Computed values

Calculations on Hg6 S2 Se1 Te3 (Cm, monoclinic) with Stillinger-Weber (force field) (remark: without LO-TO splitting) yield a highest optical phonon frequency at Γ of 332 cm⁻¹. Calculations on ordered Cd0.5Zn0.5O (P3m1, trigonal) (+1.5% biaxial strain in the (0001) plane, other dimensions held) with revPBE yield a strain-induced change in total energy of 4.650 meV/atom and an avg. in-plane stress (+ = tension) of 3.083 GPa.